DFT results

When the (110) surface of Sc3ZrPd2 (P4/mmm) (9.3 Å film) is calculated with PET-OMat-S (machine-learned potential), the surface energy γ is 1.11 J/m^2.
When the (010) surface of SrPt2SnAs (P21/m) (8.9 Å film) is calculated with GGA-PBEsol, the surface energy γ is 0.79 J/m^2.
When AgPt(110) surface (P4/nmm) (d_slab = 3.9 Å) is calculated with r²SCAN+SOC (remark: doubtful: it includes the strain energy of another functional's geometry), the surface energy γ is 1.62 J/m^2.
We ran WC on AlRu₃Sc₂(100) surface (Cmmm) (d_slab = 10.8 Å) (remark: doubtful: it includes the strain energy of another functional's geometry) and found that its surface energy γ is 2.21 J/m^2.